Calculated properties

When La solute in Ru2Al3 intermetallic (space group I4/mmm) (rich limits set by the pure elements or spontaneous vacancies, ignoring other compounds) is calculated with RPBE on r2SCAN geometries (remark: the same calculation in r2SCAN missed its lab check), the activation energy for Ru-vacancy-mediated diffusion at equilibrium under Ru-rich conditions, referenced to the most stable site is 6.71 eV, the equilibrium activation energy for diffusion by the Al vacancy mechanism, relative to its most stable site (Ru-rich limit) is 2.70 eV, the equilibrium activation energy for diffusion by the Ru vacancy mechanism, relative to its most stable site (Al-rich limit) is 2.79 eV and the activation energy for Al-vacancy-mediated diffusion at equilibrium under Al-rich conditions, referenced to the most stable site is 4.39 eV.